At the PBE+D3(BJ) level, the (100) surface of Ga2InAsSb2 [I-4m2] (11.0 Å film) shows an electronic density of states near the Fermi level (within about 0.2 eV) of 0.388 states/eV per atom.
At the DFT (LDA) level, InGaAsSb [Pmm2] (remark: doubtful: it includes the strain energy of another functional's geometry) shows a formation enthalpy of -0.11 eV per atom.